First-principles data

[PET-OMat-S (machine-learned potential)] MgLaCo2Sb2 [P-3m1]: shear modulus (Hill average) = 46.68 GPa, Young's modulus (Hill average) = 117.4 GPa, elastic constant C11 = 159.8 GPa, elastic constant C12 = 48.94 GPa, elastic constant C13 = 51.01 GPa, elastic constant C33 = 112.5 GPa
[SG4] Ni2Pd2Au3In2 [P1], P1 configuration (remark: doubtful: it includes the strain energy of another functional's geometry): energy relative to the Cm order = -8.586 meV/atom
[r2SCAN+D3(BJ)] AsOF [Cc], (100) biaxial strain, ε = +3%: calculated band gap = 4.69 eV
[DFT (r2SCAN)] Mg2CdAs2O8 [P-1]: calculated smallest direct gap = 3.405 eV
[DFT (PBEsol)] PtNi2 [P-3m1] (remark: doubtful): magnetocrystalline anisotropy (positive for an easy axis) = 0.204 meV/atom, magnetocrystalline anisotropy per volume (positive for an easy axis) = 2.665 MJ/m³
[DFT (r2SCAN)] ε1-copper germanide [Pmmn], [100] axis strained uniaxially by -2%: density of states within about 0.2 eV of the Fermi level = 0.265 states/eV per atom, energy relative to the unstrained cell = 2.653 meV/atom, uniaxial stress, positive in tension = -3.106 GPa
[r2SCAN+rVV10] ZrSnSe4 [P2/m]: density = 5.550 g/cm³, mean distance to the nearest neighbour = 2.693 Å, lattice constant a = 6.186 Å, lattice constant b = 3.801 Å, lattice constant c = 6.695 Å, β of the conventional cell = 91.88 °
[hybrid DFT (HSE06)] ordered Mn8Sn0.5Ge0.5 [C2/m], [010] axis strained uniaxially by +1.2%: energy relative to the unstrained cell = 1.426 meV/atom, uniaxial stress, positive in tension = 3.204 GPa
[DFT (PBEsol)] BaBi2HfO6 [R3], on the lattice of SrBi2HfO6: onset of strong absorption (10 per μm) = 3.049 eV, reflectance at 589 nm = 21.21 %, refractive index at 589 nm = 2.708, extinction coefficient at 589 nm = 0.000, refractive index at 193 nm = 2.041, extinction coefficient at 193 nm = 1.626
[DFT (PBEsol)] BaLa2SnO6 [R-3]: bulk modulus = 90 GPa
[DFT (PBEsol)] Mg2ScPt9 [R-3m]: formation energy = -0.51 eV per atom
[DFT (LDA)] cadmium telluride (CdTe): electron effective mass = 0.05 electron masses; vs measured: electron mass = 0.11 m_e (zincblende, 300 K)